Computed values

PET-MAD-S 1.6 (machine-learned potential) run on Ag1 Cl3 Na2(001) (Immm, orthorhombic), 11.7 Å film finished: specific surface energy = 0.37 J/m²
AM05 run on Ag1 Ca2 Cu2(100) (C2/c, monoclinic), 14.2 Å film (remark: doubtful: it includes the strain energy of another functional's geometry) finished: specific surface energy = 0.99 J/m²
DFT (r2SCAN) run on Fe3 W1(111) (Pm-3m, cubic), 6.2 Å film (remark: doubtful: it includes the strain energy of another functional's geometry) finished: specific surface energy = 2.71 J/m²
DFT (LDA) run on N4 Sc3 Zr2(10-11) (R-3m, rhombohedral), 8.3 Å film (remark: doubtful: it includes the strain energy of another functional's geometry) finished: specific surface energy = 2.99 J/m²
mBEEF run on ordered In0.25Al0.75P(010) (Cm, monoclinic), 7.9 Å film (remark: doubtful: it includes the strain energy of another functional's geometry) finished: specific surface energy = 0.77 J/m²
WC run on Au1 Cu2(110) (I4/mmm, tetragonal), 6.5 Å film (remark: doubtful: it includes the strain energy of another functional's geometry) finished: specific surface energy = 1.59 J/m²
DFT (r2SCAN) run on Al5 Ba1 Zn2(100) (Immm, orthorhombic), 10.6 Å film finished: specific surface energy = 0.69 J/m²
DFT (r2SCAN) run on Fr1 O4 Rb1(010) (C2/m, monoclinic), 4.3 Å film finished: specific surface energy = 0.26 J/m²
WC run on Au1 Cu1 In4(101) (P4/mmm, tetragonal), 7.4 Å film (remark: doubtful: it includes the strain energy of another functional's geometry) finished: specific surface energy = 0.78 J/m²
vdW-DF2 run on Pd8SbSe2 (C2/m), (100) surface, 20.9 Å film (remark: doubtful: it includes the strain energy of another functional's geometry) finished: specific surface energy = 0.39 J/m²
hybrid DFT (HSE06) run on disodium cyanamide(100) (C2/m, monoclinic), 11.8 Å film finished: specific surface energy = 0.58 J/m²
DFT (PBEsol) run on Ag1 Cu4 Zn5(101) (P4/mmm, tetragonal), 11.2 Å film finished: specific surface energy = 1.51 J/m²
r2SCAN+D3(BJ) run on C1 Mg1 Ti2(11-20) (R-3m, rhombohedral), 4.6 Å film (remark: doubtful: it includes the strain energy of another functional's geometry) finished: specific surface energy = 2.48 J/m²
DFT (r2SCAN) run on KPbBi (P63mc), (10-10) surface, 16.1 Å film finished: specific surface energy = 0.52 J/m²
hybrid DFT (HSE06) run on SrCu2Sn (P63/mmc), (11-20) surface, 8.8 Å film (remark: doubtful: it includes the strain energy of another functional's geometry) finished: specific surface energy = 0.86 J/m²
TPSS run on Al3 As2 P1(010) (Imm2, orthorhombic), 17.9 Å film finished: specific surface energy = 0.74 J/m²
r2SCAN+SOC run on ordered W0.5Mo0.5Ru3(10-11) (P-3m1, trigonal), 8.3 Å film (remark: doubtful: it includes the strain energy of another functional's geometry) finished: specific surface energy = 3.04 J/m²
DFT (LDA) run on Ca1 Pb2 Te3(010) (Immm, orthorhombic), 16.0 Å film (remark: doubtful: it includes the strain energy of another functional's geometry) finished: specific surface energy = 0.34 J/m²
DFT (r2SCAN) run on Rh4CoNi5 (C2/m), (110) surface, 10.5 Å film finished: specific surface energy = 2.55 J/m²
MACE-MPA-0 (machine-learned potential) run on Al3 Ga2 Ru1 Sc3(10-10) (P-62m, hexagonal), 5.7 Å film finished: specific surface energy = 1.35 J/m²
r2SCAN+D3(BJ)-ATM run on Ba2 Cu1 O4(001) (I4/mmm, tetragonal), 19.1 Å film (remark: doubtful) finished: specific surface energy = 0.53 J/m²
r2SCAN+D4 run on lithium peroxide(11-20) (P-6m2, hexagonal), 6.2 Å film finished: specific surface energy = 1.10 J/m²
DFT (r2SCAN) run on As1 Cu1 Ge1 Zr1(100) (P4/nmm, tetragonal), 3.7 Å film finished: specific surface energy = 1.35 J/m²
hybrid DFT (HSE06) run on Mg4 Sr1(110) (I4/m, tetragonal), 20.3 Å film (remark: doubtful: it includes the strain energy of another functional's geometry) finished: specific surface energy = 0.65 J/m²
SevenNet-0 (machine-learned potential) run on H4 N2 Sr1(110) (I41/amd, tetragonal), 7.7 Å film finished: specific surface energy = 0.23 J/m²
DFT (PBEsol) run on Ag4SiSe4 (Cm), (010) surface, 8.8 Å film finished: specific surface energy = 0.22 J/m²
DFT (PBEsol) run on In1 Mg1 Sc2(110) (Pmmm, orthorhombic), 7.7 Å film finished: specific surface energy = 1.18 J/m²
rMS-RPBEl run on Ti6C2O (P42/mnm), (001) surface, 13.7 Å film (remark: doubtful: it includes the strain energy of another functional's geometry) finished: specific surface energy = 3.11 J/m²
hybrid DFT (HSE06) run on Ag1 Au1 In1(110) (I4mm, tetragonal), 4.5 Å film (remark: doubtful: it includes the strain energy of another functional's geometry) finished: specific surface energy = 0.60 J/m²
DFT (r2SCAN) run on Si1 Ta1 Zr1(001) (I4/mmm, tetragonal), 7.3 Å film finished: specific surface energy = 1.79 J/m²
MACE-MPA-0 (machine-learned potential) run on ordered SnAs0.8P0.2(100) (I4/mmm, tetragonal), 8.0 Å film finished: specific surface energy = 0.35 J/m²
hybrid DFT (HSE06) run on Sc5HfN6 (C2/m), (010) surface, 14.2 Å film (remark: doubtful: it includes the strain energy of another functional's geometry) finished: specific surface energy = 2.89 J/m²